Compound; Space group; System; Functional; Remark; Result
Ir-Pt compound IrPt₂; P3̄m1; (101̄0) facet, 12.0 Å thick layer; LDA; -; DOS near EF (about ±0.2 eV) 1.558 states/eV per atom
(110) Al₂SiSe surface; I4̄2d; 4.0 Å thick layer; HSE03; doubtful: it includes the strain energy of another functional's geometry; surface energy 0.6 J m⁻²
TiCo2Al2; I4/mmm; Sn substituting for Al, 1 in 10; AM05; -; "DOS near EF (about ±0.4 eV) 0.959 states/eV per atom; spin polarization near EF -30.77 %; total spin magnetic moment of the cell 13.08 Bohr magnetons; maximum spin magnetic moment on a single atom 1.306 Bohr magnetons"
La-Cu-Ga-Sn compound LaCu₂GaSn; P4/nmm; neutral Ga-on-Sn antisite (GaSn), 30-atom host supercell, chemical potentials taken from the elemental phases; r2SCAN+SOC; doubtful: it includes the strain energy of another functional's geometry; formation energy 0.1 eV
platinum boride Pt₂B; P6₃/mmc; Sc substitutional on Pt (ScPt), on 1 of 16 sublattice sites; PBEsol; -; ΔE_sub -2.2 eV
In2Ga3AlP6; Pm; Pb substituting for Ga (site 2 of 3), 1 in 6; PBEsol; doubtful; "total spin magnetic moment of the cell 0.254 Bohr magnetons; maximum spin magnetic moment on a single atom 0.036 Bohr magnetons"
barium lanthanum zinc sulfide BaLa₂ZnS₅; I4/mcm; In substitutional on Zn (InZn), on 1 of 4 sublattice sites; r²SCAN; -; "computed largest eigenvalue gap in the neighborhood of the Fermi level 1.721 eV; computed ε(lowest unoccupied) − ε(highest occupied) 0.000 eV"
PdNi3; R-3m; (11-20) surface, 7.7 Å film; PBEsol; -; E_vac − EF 4.7 eV
Au-In compound Au₃In; -; slab model of the (001) surface, approx. thickness 10 Å, Al instead of the outermost In; LDA+SOC; doubtful; DOS near EF (about ±0.2 eV) 0.351 states/eV per atom
Ba-Pt-Al compound Ba₂PtAl₂; R3̄m; (112̄0) facet, 8.6 Å thick layer; PBEsol; -; DOS near EF (about ±0.2 eV) 0.992 states/eV per atom
scandium zinc silicide Sc₃Zn₄Si₂; P6̄2m; (101̄0) facet, 22.2 Å thick layer; SOGGA; -; DOS near EF (about ±0.2 eV) 0.382 states/eV per atom
barium iridium arsenide BaIrAs₂; Cmcm; (001) facet, 9.0 Å thick layer; PET-OMAD-S (machine-learned potential); -; surface energy 0.7 J m⁻²
Ta-Nb-W-Ru compound Ta₂NbWRu₂; Cmmm; -; r2SCAN+SOC; -; DOS near EF (about ±0.4 eV) 0.697 states/eV per atom
W-Pd-Cu compound WPd₅Cu₄; P4/mmm; -; PET-MAD-S 1.6 (machine-learned potential); -; ΔHf -0.1 eV atom⁻¹
Sr2Zr3O8; C2/m; (110) surface, 5.6 Å film; r2SCAN+D3(BJ); -; ionisation energy 5.7 eV
scandium indium gallium nitride ScIn₂Ga₂N₅; R3m; neutral O interstitial defect (Oᵢ), 30-atom host supercell, chemical potentials taken from the elemental phases; HSE06; doubtful: it includes the strain energy of another functional's geometry; formation energy 0.3 eV
Sn₆PbGeSi₄; C222; -; r2SCAN+rVV10; doubtful: so small a gap may close between the k-points; computed electronic band gap 0.1 eV
(100) YGeS surface; I4/mmm; 7.5 Å thick layer; r²SCAN; -; surface energy 1.1 J m⁻²
CaAg2GeS4; I222; (100) surface, 16.9 Å film; PBEsol; -; computed electronic band gap 0.5 eV
barium strontium vanadium oxide BaSr₂V₂O₈; R3m; -; r²SCAN; doubtful: the cell and its end members may not have kept one structure; ΔH_mix relative to Ba₃V₂O₈ (R3̄m) and Sr₃V₂O₈ (R3̄m) 17.66 meV atom⁻¹
Ba-Sr-Au-Sn compound Ba₃SrAu₄Sn₂; C2; -; PBEsol; -; ΔHf -0.7 eV atom⁻¹
Pt-Ni compound PtNi₃; R3̄m; (101̄0) facet, 6.0 Å thick layer; PBEsol; -; computed electronic band gap 0.0 eV
(100) ordered BaSe₀.₈Te₀.₂ surface; Immm; 9.4 Å thick layer; r2SCAN+D3(BJ)-ATM; -; computed lowest direct band-gap energy E_dir 2.187 eV
Fe-Co-Ni compound FeCoNi; Pnma; (001) facet, 14.9 Å thick layer; HSE06; -; computed electronic band gap 0.0 eV
Fe-Ir compound FeIr₂; P3̄m1; Co substitutional on Fe (CoFe), on 1 of 9 sublattice sites; HSE06; -; "DOS near EF (about ±0.4 eV) 0.641 states/eV per atom; spin polarization near EF 0.67 %; total spin magnetic moment of the cell 28.55 Bohr magnetons; maximum spin magnetic moment on a single atom 3.509 Bohr magnetons"
CsZnTlF4; Fmm2; -; r²SCAN; -; effective mass of electrons 0.60 m_0
InGa4BP6; P1; -; r²SCAN; -; "a-axis length 3.806 Å; b-axis length 6.619 Å; c lattice constant 10.10 Å"
niobium tungsten rhenium selenide NbW₂ReSe₈; Imm2; neutral W vacancy defect (VW), 24-atom host supercell, chemical potentials taken from the elemental phases; PET-OMAD-S+D3(BJ) (machine-learned potential); -; formation energy 4.5 eV
ordered Cd₀.₈Zn₀.₂S; R3m; -; mBEEF; -; computed electronic band gap 1.9 eV
Hf₃S₂SeTe₃; R3; 2D form, number of layers: 1; r2SCAN+D3(BJ); -; cleaving energy 0.3 J m⁻²
PbBi₃Fe₃TiO₁₂; P1; neutral O vacancy defect (VO) (site 10 of 12), periodic cell with 40 atoms; r²SCAN; "not the ground state; doubtful: the result may have an error that comes from the set-up or the analysis"; average outward breathing displacement of the defect's nearest neighbours 0.130 Å
cadmium mercury zinc telluride CdHg₃ZnTe₅; R3m; (112̄0) facet, 4.5 Å thick layer; BEEF-vdW; -; electron affinity χ 3.9 eV